DFT results

PET-OMat-S (machine-learned potential) gives Zn₂Ni₁₂CuAg in Cmmm (biaxially strained by -0.75% in the (001) plane) a strain energy of 1.179 meV per atom and an average in-plane normal stress (+ tensile, − compressive) of -2.191 GPa.